Relaxed structures from a DFT study of interstitial O near the interface of SiO2 on Si(111)

They can include metastable forms and reference structures, such as a clean host or a free molecule. Learned potentials proposed many of the starting structures, and made any amorphous part.

A periodic cell (H12O171Si364), relaxed in HSE06:
547
Lattice="11.5491 13.3358 0 -11.5491 13.3358 0 -0.2515 0.7446 30.4363" pbc="T T T"
O 6.691 9.696 0.455
Si 5.297 10.521 0.525
Si -2.001 3.613 0.564
Si -1.971 16.91 0.562
Si -0.105 0.277 0.706
Si 0.03 6.901 0.741
Si 3.76 6.932 0.735
Si -5.927 10.338 0.703
Si -1.978 10.263 0.685
Si 1.779 10.278 0.739
Si -3.944 13.548 0.658
Si 7.609 13.528 0.658
Si -0.099 13.608 0.7
Si 0.053 20.24 0.737
Si 3.776 20.263 0.743
Si -1.823 23.574 0.705
Si 1.92 23.614 0.743
Si 1.961 3.455 0.759
Si -7.766 13.732 0.798
Si 3.751 13.782 0.81
Si 1.95 16.81 0.755
Si -5.87 16.937 0.838
Si 5.685 16.927 0.844
Si -3.923 6.854 0.859
Si -3.847 20.069 0.884
Si -3.956 9.168 1.363
Si -3.893 15.803 1.407
Si 7.659 15.787 1.411
Si -3.695 22.347 1.391
Si -0.082 2.503 1.452
Si 1.905 5.723 1.496
Si -1.931 5.797 1.487
Si -7.752 9.144 1.541
Si -0.097 9.132 1.515
Si 3.675 9.159 1.508
Si -9.688 12.521 1.452
Si -5.871 12.527 1.517
Si -2.009 12.478 1.475
Si 1.849 12.521 1.451
Si 9.55 12.456 1.48
Si 5.634 12.592 1.514
Si -0.068 15.819 1.458
Si -1.861 19.066 1.509
Si 1.912 19.066 1.492
Si 0.047 22.463 1.524
Si 5.679 19.147 1.593
Si -5.873 19.155 1.59
Si -7.721 15.84 1.768
Si 3.807 15.877 1.777
Si -0.073 2.491 3.827
Si -1.96 5.797 3.843
Si 7.643 9.143 3.77
Si -3.926 9.158 3.763
Si -9.693 12.497 3.823
Si -2 12.481 3.831
Si 1.846 12.497 3.821
Si 9.556 12.475 3.834
Si -3.896 15.806 3.794
Si -0.071 15.824 3.832
Si 7.652 15.801 3.797
Si 1.875 5.774 3.857
Si -7.76 9.147 3.882
Si -0.074 9.137 3.859
Si 3.774 9.156 3.852
Si -5.853 12.498 3.868
Si 5.687 12.49 3.861
Si -1.942 19.121 3.859
Si 1.881 19.109 3.858
Si -5.858 19.154 3.918
Si 5.692 19.154 3.922
Si -0.047 22.473 3.865
Si -7.752 15.823 4.055
Si 3.795 15.823 4.062
Si -3.901 4.692 4.605
Si -2.012 8.035 4.605
Si 1.859 8.015 4.615
Si -5.824 8.055 4.644
Si 5.717 8.059 4.623
Si -7.779 11.381 4.642
Si -3.923 11.364 4.608
Si -0.072 11.372 4.614
Si 3.76 11.38 4.636
Si 7.628 11.358 4.598
Si -1.987 14.702 4.619
Si 9.564 14.699 4.617
Si -3.899 18.03 4.604
Si 1.87 21.345 4.632
Si -1.988 21.364 4.608
Si -0.062 24.708 4.617
Si -0.054 4.693 4.653
Si 3.784 4.72 4.732
Si -9.718 14.698 4.667
Si -5.798 14.702 4.68
Si 1.831 14.695 4.672
Si 5.75 14.694 4.678
Si -0.041 18.022 4.667
Si 3.787 18.056 4.739
Si -3.905 4.703 6.964
Si -0.06 4.7 6.999
Si -2.004 8.036 6.974
Si 1.858 8.026 6.968
Si -5.829 8.051 6.998
Si 5.713 8.053 6.98
Si -7.776 11.376 7
Si -3.916 11.361 6.97
Si -0.075 11.371 6.971
Si 3.771 11.374 6.995
Si 7.632 11.359 6.962
Si -9.713 14.695 7.021
Si -5.817 14.697 7.021
Si -1.993 14.703 6.979
Si 1.837 14.692 7.025
Si 5.731 14.694 7.02
Si 9.557 14.7 6.977
Si -3.904 18.041 6.962
Si -0.053 18.033 7.01
Si -1.992 21.368 6.975
Si 1.865 21.359 6.981
Si -0.072 24.706 6.973
Si 3.784 4.713 7.056
Si 3.786 18.049 7.062
Si -0.087 0.244 7.792
Si -1.991 3.589 7.755
Si 1.854 3.588 7.793
Si -3.917 6.922 7.778
Si -0.068 6.931 7.76
Si 3.788 6.944 7.778
Si 1.841 10.248 7.751
Si -5.841 10.271 7.777
Si -1.992 10.258 7.768
Si 5.707 10.27 7.771
Si -7.765 13.599 7.788
Si -3.902 13.575 7.777
Si -0.089 13.58 7.792
Si 3.784 13.595 7.789
Si 7.647 13.572 7.774
Si -5.818 16.931 7.766
Si -1.991 16.928 7.757
Si 1.859 16.919 7.8
Si 5.732 16.927 7.768
Si -3.92 20.263 7.766
Si -0.061 20.263 7.769
Si 3.793 20.277 7.789
Si -1.992 23.593 7.763
Si 1.844 23.584 7.755
Si -1.994 3.597 10.102
Si 1.854 3.593 10.137
Si -3.922 6.928 10.141
Si -0.059 6.933 10.118
Si 3.785 6.932 10.122
Si 1.832 10.241 10.104
Si -5.842 10.269 10.132
Si -1.992 10.263 10.132
Si 5.707 10.268 10.128
Si -3.914 13.576 10.125
Si -0.096 13.579 10.147
Si 7.634 13.574 10.123
Si 11.455 13.579 10.147
Si -5.814 16.931 10.108
Si -1.994 16.935 10.104
Si 1.857 16.926 10.142
Si 5.736 16.928 10.11
Si -3.924 20.268 10.132
Si -0.056 20.267 10.124
Si 3.788 20.267 10.13
Si -1.992 23.599 10.129
Si 1.834 23.577 10.107
Si -7.769 13.601 10.152
Si 3.78 13.597 10.153
Si -0.084 2.481 10.887
Si -1.98 5.823 10.884
Si 1.867 5.817 10.912
Si -0.084 9.139 10.944
Si -7.778 9.156 10.881
Si -3.913 9.161 10.916
Si 3.77 9.156 10.877
Si -9.706 12.458 10.883
Si -5.839 12.485 10.933
Si 1.841 12.457 10.883
Si 5.71 12.482 10.934
Si -7.744 15.85 10.889
Si -3.899 15.8 10.887
Si -0.085 15.816 10.887
Si 3.807 15.846 10.892
Si 7.652 15.797 10.887
Si -5.852 19.142 10.91
Si 5.699 19.138 10.915
Si -1.984 19.163 10.882
Si 1.869 19.15 10.915
Si -3.913 22.497 10.914
Si -0.084 22.476 10.945
Si -2.018 12.474 10.962
Si 9.531 12.474 10.96
Si -0.081 2.484 13.227
Si -1.967 5.827 13.228
Si 3.76 9.153 13.215
Si -9.718 12.443 13.226
Si 1.829 12.442 13.227
Si -3.888 15.797 13.232
Si -0.082 15.82 13.226
Si 7.663 15.794 13.232
Si -7.732 15.879 13.234
Si 3.819 15.876 13.236
Si -1.971 19.17 13.227
Si 3.761 22.489 13.218
Si 1.876 5.817 13.272
Si -0.101 9.13 13.32
Si -3.912 9.166 13.275
Si -5.847 12.489 13.295
Si -2.047 12.484 13.333
Si 5.703 12.485 13.298
Si 9.503 12.485 13.331
Si -5.862 19.131 13.268
Si 5.688 19.128 13.272
Si 1.877 19.151 13.273
Si -3.911 22.502 13.275
Si -0.101 22.467 13.321
Si -9.661 14.707 13.835
Si 1.888 14.706 13.834
Si -3.884 4.692 13.931
Si -5.854 8.042 13.943
Si 5.694 8.044 13.941
Si -3.886 18.031 13.93
Si -0.052 4.701 14.02
Si -7.782 11.358 14.022
Si 3.765 11.356 14.022
Si -5.832 14.74 14.02
Si 5.719 14.737 14.021
Si -0.057 18.04 14.011
Si 1.866 21.37 14.048
Si -2.038 8.008 14.122
Si 1.866 8.036 14.051
Si -0.119 11.369 14.065
Si -1.976 14.722 14.109
Si 9.575 14.721 14.111
Si -2.038 21.349 14.131
Si -0.118 24.708 14.06
Si -3.964 11.356 14.178
Si 7.589 11.354 14.181
Si -7.78 18.066 14.18
Si 3.769 18.062 14.182
Si -9.622 14.684 16.116
Si 1.925 14.683 16.116
Si -3.864 17.997 16.242
Si 7.686 17.992 16.243
Si -5.863 8.041 16.257
Si 5.687 8.044 16.256
Si -0.023 4.712 16.366
Si 1.873 8.041 16.405
Si -7.818 11.346 16.366
Si 3.729 11.343 16.366
Si -0.184 11.362 16.422
Si 5.713 14.748 16.363
Si -5.839 14.753 16.362
Si -0.031 18.054 16.354
Si 1.873 21.373 16.4
Si -0.178 24.704 16.414
Si -2.08 7.942 16.513
Si -1.949 14.747 16.497
Si 9.604 14.745 16.502
Si -2.078 21.288 16.527
Si -4.017 11.339 16.593
Si 7.541 11.335 16.598
Si -7.783 18.076 16.623
Si 3.764 18.071 16.625
Si -7.753 13.587 17.023
Si 0.064 13.624 17.049
Si 3.797 13.583 17.019
Si 1.815 3.452 17.146
Si -4.106 6.788 17.148
Si 1.757 10.278 17.101
Si -11.479 13.627 17.056
Si 1.801 16.794 17.134
Si 1.759 23.612 17.085
Si -1.936 3.68 17.23
Si -0.044 6.927 17.163
Si 7.611 13.644 17.164
Si -3.942 13.65 17.163
Si -5.756 16.985 17.151
Si -1.938 17.018 17.226
Si 5.793 16.979 17.152
Si -4.105 20.129 17.15
Si -0.044 20.264 17.165
Si 3.849 7.059 17.302
Si -5.999 10.155 17.267
Si -2.08 10.163 17.279
Si 5.553 10.158 17.266
Si 3.847 20.39 17.3
Si -2.062 23.512 17.296
H -7.809 13.624 18.502
H 3.746 13.612 18.498
O -10.998 13.796 18.634
O 0.542 13.799 18.627
O 1.53 2.994 18.723
O -4.645 6.469 18.699
O 1.637 10.314 18.733
O 1.477 16.352 18.707
O -4.647 19.809 18.699
O 1.638 23.644 18.715
O -4.121 13.88 18.786
O 7.434 13.862 18.787
O -5.423 17.224 18.758
O 6.131 17.218 18.758
O -1.821 3.914 18.867
O 4.136 7.454 18.903
O -6.308 9.849 18.88
O -2.057 9.94 18.922
O 5.244 9.856 18.879
O -1.825 17.249 18.863
O 4.132 20.783 18.902
O -1.993 23.325 18.944
Si 0.169 6.82 19.493
Si -10.347 14.969 19.542
Si 1.187 14.983 19.524
Si 0.167 20.159 19.496
Si -4.996 18.518 19.644
Si 6.557 18.513 19.643
Si -7.017 8.731 19.847
Si 4.542 8.736 19.848
H 1.21 5.837 19.868
H 1.215 19.184 19.874
O -1.29 6.272 20.037
O -1.289 19.604 20.038
O 0.612 8.279 20.101
O -3.605 11.685 20.07
O 7.973 11.687 20.107
O 0.599 21.624 20.099
Si 1.608 22.901 20.138
Si -2.029 4.826 20.201
Si 1.615 9.561 20.153
Si -3.531 13.29 20.151
Si 8.028 13.294 20.159
O 2.56 14.484 20.21
Si -2.032 18.159 20.199
Si -2.686 10.386 20.339
O -2.014 13.783 20.343
O 9.542 13.797 20.347
O -9.007 14.434 20.267
O -3.62 4.915 20.45
O -3.623 18.253 20.448
Si -2.643 23.732 20.365
O 3.146 9.202 20.516
O 3.135 22.534 20.508
O 0.131 1.906 20.713
O 0.133 15.223 20.716
O -6.238 18.719 20.675
O 5.314 18.71 20.674
O -3.588 9.253 21.04
O -3.55 22.569 21.013
O -6.031 8.497 21.133
O 5.54 8.503 21.126
O 1.106 10.628 21.243
O 1.11 23.987 21.212
O -1.513 10.73 21.363
O -4.355 13.816 21.4
O 7.198 13.841 21.394
Si -0.91 14.217 21.431
Si 10.644 14.233 21.433
O -1.5 24.062 21.434
O -1.424 4.159 21.52
O 4.761 14.734 21.547
O -1.431 17.483 21.516
O -6.788 14.724 21.554
Si -8.384 14.801 21.703
Si 3.163 14.834 21.657
O -0.164 12.883 21.937
O -0.152 26.239 21.941
Si -4.85 9.159 22.048
Si 6.74 9.154 22.026
Si -0.153 11.272 22
Si -0.119 24.628 22.017
O -8.832 16.296 22.139
O 2.72 16.331 22.101
Si -6.357 18.849 22.285
Si 5.192 18.843 22.283
Si -5.521 14.216 22.399
Si 6.025 14.218 22.392
O 1.397 6.832 22.602
O -5.256 10.615 22.623
O 6.367 10.622 22.592
O -1.528 15.106 22.641
O 10.027 15.119 22.647
O 1.4 20.194 22.596
O -4.909 6.083 22.68
O -4.906 19.42 22.68
O 3.947 6.444 22.773
O 2.592 13.803 22.772
O 3.947 19.777 22.764
Si -1.119 3.349 22.867
O -8.909 13.779 22.852
Si -1.122 16.671 22.861
H 0.613 7.233 22.979
H 0.628 20.616 22.973
O -6.429 17.441 23.075
O 5.117 17.439 23.08
O 0.422 3.449 23.236
O 0.421 16.771 23.221
O -5.963 12.976 23.3
O 5.594 12.96 23.274
O -4.436 8.394 23.434
O -4.957 15.343 23.391
O 6.579 15.333 23.402
O -4.4 21.729 23.416
Si 1.983 3.393 23.522
O -0.116 10.789 23.528
Si 1.985 16.738 23.492
O 0.018 24.168 23.544
Si 2.557 6.345 23.622
Si 2.557 19.691 23.612
Si 6.04 11.546 23.868
Si -5.517 11.564 23.898
Si -4.517 6.887 24.007
Si -4.498 20.227 24
O -1.86 4.01 24.124
O 2.448 4.809 24.073
O -1.862 17.327 24.122
O 2.43 18.155 24.058
Si -5.561 16.614 24.151
Si 5.984 16.611 24.158
Si 2.244 14.049 24.34
Si -9.289 14.044 24.412
O -3.123 6.32 24.632
O 0.731 13.618 24.644
O 2.351 15.633 24.612
O -3.108 19.65 24.624
O 2.244 10.882 24.745
O 4.78 10.999 24.706
O -10.801 13.586 24.685
O -9.223 15.633 24.658
O -6.744 11.061 24.812
O -4.331 17.398 24.812
O 7.222 17.391 24.807
Si 0.676 10.562 24.902
O -4.225 11.746 24.871
O 7.269 11.722 24.917
H -1.699 13.101 24.907
H 9.84 13.125 24.895
O 2.371 7.143 25.029
O 2.383 20.486 25.021
Si 0.705 23.919 24.97
O 2.281 24.234 24.987
Si -2.906 4.756 25.067
Si -2.901 18.085 25.064
O -5.72 19.996 25.055
O 5.808 19.968 25.058
O 3.299 13.224 25.235
O 0.576 9.011 25.289
O 0.588 22.354 25.297
Si 3.485 11.63 25.429
O -8.245 13.26 25.361
O -6.531 16.204 25.373
O 5.018 16.206 25.384
Si -8.01 11.678 25.601
Si -0.429 13.061 25.627
Si -0.453 26.401 25.639
O 0.031 11.544 26.01
O -0.042 24.874 26.038
Si 1.46 7.934 26.101
Si 1.477 21.274 26.1
Si -4.017 11.982 26.462
Si 7.451 11.976 26.509
O -2.455 4.644 26.616
O -2.454 17.971 26.615
Si 5.739 19.623 26.642
Si -5.805 19.65 26.638
O -4.056 13.548 26.848
O -2.612 11.314 26.917
O 7.485 13.553 26.851
Si -6.463 16.619 26.933
Si 5.089 16.614 26.945
O 0.33 7.133 26.967
O 8.839 11.284 26.97
O 3.612 11.39 27.016
O -0.545 13.943 26.962
O 10.972 13.959 26.965
O -5.786 18.088 27.027
O 5.805 18.064 27.041
O 0.353 20.469 26.967
O -4.508 7.049 27.17
O 2.442 8.596 27.204
O -7.784 11.467 27.192
O -4.494 20.382 27.183
O 2.47 21.929 27.2
O 4.393 6.895 27.26
O -5.186 11.256 27.275
O 6.231 11.342 27.336
O 4.369 20.152 27.274
O -7.914 16.662 27.613
O 3.637 16.693 27.618
O -5.611 15.512 27.727
O 5.913 15.49 27.745
O -0.616 3.145 27.806
O -0.923 9.38 27.797
O -3.039 15.729 27.81
O 8.482 15.746 27.811
O -0.598 16.475 27.78
O -0.944 22.702 27.765
Si -2.127 3.704 27.895
O -9.977 15.116 27.941
O 1.588 15.126 27.935
Si -2.109 17.029 27.889
O -6.667 9.242 28.039
Si -6.534 10.845 28.017
Si 4.823 10.931 27.975
Si -4.247 14.699 27.964
Si 7.291 14.698 27.97
Si -0.007 14.991 28.046
Si 3.761 21.426 28.033
Si -0.024 1.658 28.055
O -2.081 7.059 28.108
Si -0.645 7.795 28.085
Si 3.736 8.122 28.05
O 4.792 9.329 28.145
Si -2.238 10.281 28.101
O -2.062 20.369 28.096
Si -0.639 21.128 28.073
Si -2.254 23.594 28.128
Si -3.576 7.639 28.308
O -3.477 9.248 28.264
Si -3.556 20.939 28.334
O -3.473 22.548 28.34
Si -8.854 15.975 28.716
Si 2.693 16.002 28.716
O -2.32 4.419 29.341
O -2.292 17.736 29.34
O 4.613 11.614 29.42
O -0.45 1.083 29.502
O 0.008 7.63 29.545
O 3.362 7.641 29.534
O -2.072 11.1 29.478
O -6.471 11.355 29.537
O -4.249 14.088 29.456
O 7.309 14.078 29.458
O -0.438 14.427 29.495
O 0.009 20.985 29.538
O 3.392 21.022 29.54
O -2.003 24.411 29.493
O 1.994 3.815 29.603
O -8.032 14.916 29.636
O 3.511 14.953 29.648
O 1.98 17.175 29.598
O -4.264 7.232 29.692
H 1.541 10.979 29.686
O -4.216 20.474 29.713
H 1.662 24.307 29.689
H -6.282 17.694 29.795
H 5.27 17.691 29.801
